LuTaO₄ (lutetium tantalate) (#2) by DFT (PBEsol) → theoretical least direct gap 3.81 eV
ordered Ga₂Se₀.₅S₂.₅ (#1) by hybrid DFT (HSE06) → theoretical least direct gap 2.87 eV
Cs₂GeI₄Br₂ (#139) by hybrid DFT (HSE06) → theoretical least direct gap 0.29 eV
Cs2GaH3 (P63mc) by HSEsol → theoretical least direct gap 2.52 eV, density 3.76 g/cm³, energy above competing phases 29 meV/atom
LuAgCu4S4 (P2/c) by hybrid DFT (HSE06) → theoretical least direct gap 2.05 eV, density 6.28 g/cm³, energy above competing phases 51 meV/atom
orthorhombic FeAlO₃ by DFT (r2SCAN) → theoretical least direct gap 1.87 eV
Ba4SbCl5 (Immm) by hybrid DFT (HSE06) → theoretical least direct gap 1.88 eV
Cu3BS3 (Cmc21) by r2SCANh → theoretical least direct gap 2.10 eV, density 4.87 g/cm³, energy above competing phases 116 meV/atom
Li₂SrGeO₄ (lithium strontium germanate) (#31) by hybrid DFT (HSE06) → theoretical least direct gap 5.92 eV, density 4.06 g/cm³, energy above competing phases 18 meV/atom
double perovskite Cs₂NaSmCl₆ by hybrid DFT (HSE06) (remark: 4f levels left out) → theoretical least direct gap 6.38 eV
Ba₂SnOS₃ (#40) by hybrid DFT (HSE06) → theoretical least direct gap 3.15 eV
RbAlF4 (P4/mmm) by hybrid DFT (HSE06) → theoretical least direct gap 9.83 eV